Calculated properties

α-cristobalite SiO2(101) with 4.9 single silanols per nm², reaction O-H* + SbCl3 → O-SbCl2* + HCl (first ligand exchange), 1.63 nm² cell
functional: r2SCAN+rVV10
remark: this method missed its lab check on barriers
forward reaction barrier from the adsorbed state: 0.56 eV
ΔE‡ measured from the infinitely separated reactants: -0.11 eV
reverse barrier from an intermediate: 0.16 eV
effective energy barrier including the desorption step (largest climb from any state to any later state): 0.88 eV

(110)-oriented silicon in which every top surface atom carries one H atom, etch step (*Si)Si(OH)3 + HF(g) → *SiH + SiF(OH)3(g) (HF breaking the last Si-Si back bond; once the site has reacted with 2 H2O), cell area 1.25 nm²
functional: r2SCAN+rVV10
dipole change Δμ per cell along the outward surface normal (TS minus starting surface): -0.11 e Å
Hirshfeld (stockholder) charge of the reacting fluorine atom in the activated complex: -0.11 e
Hirshfeld (stockholder) charge of the reacting hydrogen atom in the activated complex: 0.07 e

Rh(111) (clean surface), ordered monolayer of the phosphonic acid C6H6F9O3P (R-PO(OH)2 → RPO3H* + ½ H2, R = 1H,1H,2H,2H-perfluorohexyl)
functional: optB88-vdW on rev-vdW-DF2 geometries
remark: this kind of calculation missed its lab check
SAM packing density with the lowest energy per adsorbate (2.3 vs 2.68 vs 3.22): 3.22 molecules/nm²

amorphous In-Ga oxide (In:Ga = 1:5), Ga atom (bonded to 5 O; 2.41 Å from the defect) at an O vacancy (charge 0; the missing O was bonded to 4 Ga; nearest metals Ga at 1.5 Å, Ga at 2.0 Å, Ga at 2.3 Å, Ga at 2.4 Å and Ga at 3.3 Å)
functional: DFT (r2SCAN)
remark: not checked against measurements; a learned potential made the glass; with the core hole its sign may differ
initial-state contribution to the Ga 1s binding energy shift from the average over Ga atoms in the defect-free film: -0.04 eV
change in the atom's initial-state Ga 1s binding energy on introducing the defect: -0.09 eV

C in Fd-3m, Au on C's site, charge +2, spin 1/2, about C3v symmetry, nucleus: Au with 7 C at 1.89 to 2.54 Å, part of the defect, 1.89 Å from the atom with the most spin
functional: PBEsol on HSE06 geometries
remark: transition-metal guests' couplings missed their lab check; the orbital term is left out, and may be large
¹⁹⁷Au isotropic hyperfine coupling constant: -3.20 MHz
¹⁹⁷Au hyperfine anisotropy parameter (A_∥ − a_iso)/2: 36.3 MHz

hydroxyl-terminated monoclinic HfO2(-111) with 2.3 terminal and 2.3 bridged OH per nm², band of the O-H stretch of hydrogen-bonded OH bonded to two Hf (one mode per cell) at the reacting site before the step OH* + MeSO3H → O3SMe* + H2O, 1.3 nm² surface cell
functional: r2SCAN+rVV10
remark: such values missed their lab check in r2SCAN+rVV10
harmonic wavenumber: 3112 cm^-1
harmonic wavenumber ν̃ of the deuterated analogue (D instead of H): 2270 cm^-1

(0001) face of beta-Si3N4 carrying 6.0 NH2 and 6.0 NH groups per square nanometer, etch step (*N)ZrF3 + HCl(g) → *NH + ZrClF3(g) (HCl breaking the last Zr-N back bond; once the site has reacted with 2 HF; Zr in place of the reacting Si atom; the site also has a dative bond to *NH2), cell area 1.50 nm²
functional: r2SCAN+rVV10
length of the newly formed N–H bond in the product: 1.01 Å

zircon-type hafnium silicate, Be_i, in the lowest-lying minimum on its diffusion path
functional: hybrid DFT (HSE06)
remark: not checked against measurements
relaxation volume in charge state +2 with the Fermi level at the valence band maximum: 3.8 Å^3
relaxation volume for q = +2, E_F at the CBM: 11.7 Å^3

amorphous In-Ga-Zn oxide (In:Ga:Zn = 2:1:2), O atom (bonded to 1 In and 3 Zn; 3.93 Å from the defect) at an O vacancy (charge +2; the missing O was bonded to 1 In, 1 Ga and 2 Zn; nearest metals Ga at 2.1 Å, Zn at 2.4 Å, In at 2.6 Å, Zn at 2.8 Å and In at 3.1 Å)
functional: HSE06 on r2SCAN geometries
remark: such values missed their lab check; a learned potential made the glass; includes a lasting rearrangement of the glass
¹⁷O quadrupolar coupling constant C_Q: -1.82 MHz

FeAl (iron monoaluminide) in No. 221, tensile loading in the [110] direction, uniaxial stress state
functional: DFT (r2SCAN)
remark: a lower, probably false magnetic state was set aside; run without spin, though a magnetic state lies lower at the highest stress
ΔV/V_0 at 1% tensile strain: 0.5 %
ΔV/V_0 at 2.5% tensile strain: 1.4 %
ΔV/V_0 at 5% tensile strain: 2.9 %

aqueous cleavage of the Ge-O bond of Ge(GeH3)3-OH (a cluster model of germanium) by acid hydrolysis with H3O⁺, associative attack at 1 molar etchant, with 3 more water molecules included explicitly
functional: ωB97M-V/C-PCM//B3LYP-D4
remark: this method missed its lab check
complexation free energy at 25 °C (reactant complex minus separated reactants): 26.9 kJ/mol
ΔG‡(TS1) vs. separated reactants (Ge–O formation + H transfer, 25 °C): 40.0 kJ/mol
ΔG(INT) vs. separated reactants (adduct, 25 °C): 24.0 kJ/mol
product-complex free energy at 25 °C, referenced to the free reactants: 24.0 kJ/mol

interfacial Ni in the Ir(111)/SiO2(0001) coincidence interface (crystalline SiO2, α-quartz structure, O-terminated), one solute per 0.83 nm² of interface, lattice-matched at 13:4 surface cells with a 13.9° twist, mismatch strain of -0.4% and -0.4% taken up by SiO2
functional: RPBE
remark: the same calculation in r2SCAN missed its lab check; an idealized interface, with no sites tried inside the SiO2; the partner has distorted; may depend strongly on the coverage; the fracture surfaces are metastable; the bare oxygen-rich face may have a lower form
ΔW_sep per solute atom (Rice-Wang), solute on the Ir fracture surface, negative for embrittlement: 0.55 eV

3C-SiC in F-43m, P on Si's site next to a vacancy of Si, 3C polytype, charge 0, spin 3/2, about Cs symmetry, nucleus: C with 3 Si at 1.83 to 1.84 Å, 3.38 Å from the atom with the most spin, mean of 2 alike
functional: DD-PBE0 on HSE06 geometries
isotropic HFCC for ¹³C: 40.9 MHz
anisotropic ¹³C HFC A_aniso (A∥ = A_iso + 2A_aniso): 18.5 MHz
N↑ − N↓ in the atom's Voronoi cell: 0.640 electrons

amorphous oxide of In and Ga in the atomic ratio 3:1, O atom (bonded to 2 In and 1 Ga; 2.41 Å from the defect) at an O vacancy (charge +2; the missing O was bonded to 3 In; nearest metals In at 2.5 Å, In at 2.6 Å, In at 2.9 Å, Ga at 3.1 Å and In at 3.2 Å)
functional: HSE06 on r2SCAN geometries
remark: such values missed their lab check; a learned potential made the glass; includes a lasting rearrangement of the glass
¹⁷O quadrupolar coupling constant C_Q: 5.32 MHz

shorted capacitor with O-ended RuO2(100) electrodes on both sides of monoclinic (P21/c) ZrO2 (001), 8 cation planes thick, clamped to the polar phase's lattice, twofold axis a along the polar phase's long axis, rutile RuO2 strained to fit the film, abrupt single-domain model
functional: spin-polarized r2SCAN+rVV10 on geometries relaxed without spin
remark: not checked against measurements; an electrode reconstructed; an energy is sensitive to spin; an electrode reconstructed in the reference capacitor; the film didn't stay polar in the reference capacitor
energy relative to the same capacitor with a film that started polar: 38 meV per formula unit

ordered PbZr0.5Ti0.5O3 in No. 160, Co_Zr
functional: hybrid DFT (HSE06)
remark: less sure for a partly filled d or f shell; the host's gap is unsure; this method missed its lab check
double acceptor level (−1/−2) above E_v: 1.29 eV
double acceptor level (−1/−2) below E_c: 2.63 eV